{"compound": "FePtPd3Ni3", "space_group": "P-4m2", "system": "+1.5% shear strain between [001] and [100]", "method": "PBE", "nearest-neighbor distance averaged over all atoms [Å]": 2.646, "distance from palladium to the closest atom in its first coordination shell [Å]": 2.645, "maximum distance from Pd to its first-shell neighbors [Å]": 2.709}
{"compound": "Ga1 In1 Se3", "system": "2D slab", "method": "LDA", "nearest-neighbor distance averaged over all atoms [Å]": 2.561, "distance between the outermost atomic planes [Å]": 6.285, "lattice parameter a [Å]": 3.761, "unit-cell parameter b [Å]": 6.589, "⟨d⟩ from the Ga site to its 6 NNs [Å]": 2.646}
{"compound": "trigonal Ag1 Cu1", "space_group": "P3m1, no. 156", "system": "under biaxial strain of -2.25% in the (11-20) plane, other dimensions fixed", "method": "r²SCAN", "nearest-neighbor distance averaged over all atoms [Å]": 2.560, "distance from copper to the closest atom in its first coordination shell [Å]": 2.451, "maximum distance from Cu to its first-shell neighbors [Å]": 2.769}
{"compound": "cubic ordered InSb0.75As0.25", "space_group": "P-43m, no. 215", "system": "in the unit cell of In4Sb3P", "method": "PBE", "nearest-neighbor distance averaged over all atoms [Å]": 2.752, "⟨d⟩ from the As site to its 4 NNs [Å]": 2.704}
{"compound": "W2MoC2Si", "space_group": "Amm2", "system": "+6.75% shear strain between [001] and [010]", "method": "PBE", "nearest-neighbor distance averaged over all atoms [Å]": 2.257, "distance from tungsten to the closest atom in its first coordination shell [Å]": 2.189, "maximum distance from W to its first-shell neighbors [Å]": 2.222}
{"compound": "NbW3", "space_group": "P4/mmm", "system": "+4.5% shear strain between [100] and [001]", "method": "PBEsol", "nearest-neighbor distance averaged over all atoms [Å]": 2.693, "distance from tungsten to the closest atom in its first coordination shell [Å]": 2.693, "maximum distance from W to its first-shell neighbors [Å]": 2.809}
{"compound": "cubic Cd1 F3 Rb1", "space_group": "Pm-3m, no. 221", "system": "in the unit cell of RbMnF3", "method": "PBEsol", "nearest-neighbor distance averaged over all atoms [Å]": 2.278, "⟨d⟩ from the Cd site to its 6 NNs [Å]": 2.104}
{"compound": "rhombohedral Ni1 O1", "space_group": "R-3m, no. 166", "system": "under biaxial strain of +3% in the (0001) plane, other dimensions fixed", "method": "PBEsol", "nearest-neighbor distance averaged over all atoms [Å]": 2.103, "distance from nickel to the closest atom in its first coordination shell [Å]": 2.103, "maximum distance from Ni to its first-shell neighbors [Å]": 2.103}
{"compound": "MgSnO2", "space_group": "P4mm", "system": "on the lattice of CdSnO2", "method": "rVV10", "nearest-neighbor distance averaged over all atoms [Å]": 2.111, "⟨d⟩ from the Mg site to its 4 NNs [Å]": 2.054}
{"compound": "Zr3Ge3N8", "space_group": "R3", "system": "+2.4% biaxial strain in the (0001) plane, other dimensions held", "method": "PBE", "nearest-neighbor distance averaged over all atoms [Å]": 1.940, "distance from nitrogen to the closest atom in its first coordination shell [Å]": 1.876, "maximum distance from N to its first-shell neighbors [Å]": 2.113}
{"compound": "orthorhombic As3 Mo1 Ta1 W1", "space_group": "Amm2, no. 38", "system": "in the unit cell of TaWMoP3", "method": "r²SCAN", "nearest-neighbor distance averaged over all atoms [Å]": 2.475, "⟨d⟩ from the As site to its 6 NNs [Å]": 2.481}
{"compound": "Cu3Au-type PtNi3", "experiment": "a = 3.67 Å (cP4)", "method": "PBE", "nearest-neighbor distance averaged over all atoms [Å]": 2.585, "lattice parameter a [Å]": 3.655, "⟨d⟩ from the Ni site to its 12 NNs [Å]": 2.585}